First-principles data

[PBEsol] NaLiBe₂Sb₂ [P4mm, #99]: formation energy referenced to the P4/nmm phases of NaBeSb and LiBeSb = 18.02 meV/atom
[PBEsol] (112̄0) In₃Ga₂As₄Sb surface [R3m, #160], 6.4 Å film: E_vac − E_VBM = 4.93 eV
[SG4] SrMgZnGe₂ [I4̄m2, #119] (remark: doubtful: it includes the strain energy of another functional's geometry): E_form = -0.43 eV per atom
[HSE06+BSE] ZrBrCl [R3m, #160], isolated sheet, 1 layer: Eb^exc of the direct-exciton ground state = 0.708 eV, energy of the first bright exciton = 1.392 eV